Simulation summary

crystal	space group	functional	Tc with μ* = 0.10 [K]	Tc with μ* = 0.16 [K]
YbMgGa4	P-6m2	PBEsol with spin–orbit coupling	0.00	0.00
ThOs2Si2	I4/mmm	r²SCAN	0.23	0.00
LaIrSi	P213	PBEsol with spin–orbit coupling	0.32	0.00
Sc3Mg3PdPt2	P-62m	PBEsol with spin–orbit coupling	3.5	1.8
CaRh2B2	Fddd	r²SCAN	0.00	0.00
LaPdCuGe2	I-4m2	r²SCAN	0.46	0.00
Sr2CuGa7	P-4m2	r²SCAN	2.1	0.86
Li2AgAl	F-43m	r²SCAN	0.48	0.00
SrPtGe	P213	r²SCAN	0.00	0.00
Mg2Rh4GaSn	P4/mmm	PBEsol with spin–orbit coupling	0.00	0.00
ScZrNi2Al4	Amm2	r²SCAN	0.00	0.00
ThPt	Cmcm	PBEsol with spin–orbit coupling	0.16	0.00
LaY2Cu2Al7	R-3m	r²SCAN	0.00	0.00
Y2Ir2Cu	Immm	r²SCAN	1.1	0.29
Ti6O	P-31m	r²SCAN	1.0	0.15
ScTe4	P4/mcc	r²SCAN	2.9	1.3
B2 LuHg	-	PBEsol with spin–orbit coupling	0.71	0.18
Ca2NiSi3	Fmmm	r²SCAN	0.00	0.00
MAX-phase Zr2InN	-	r²SCAN	1.2	0.20
In2Te	P-3m1	PBEsol with spin–orbit coupling	1.7	0.70
YHf2N3	P-3m1	r²SCAN	6.6	2.8
Heusler Cu2HfAl	Fm-3m	r²SCAN	0.13	0.00
YRu2Ge2	I4/mmm	r²SCAN	0.00	0.00
La3SnTe2	Immm	PBEsol with spin–orbit coupling	0.00	0.00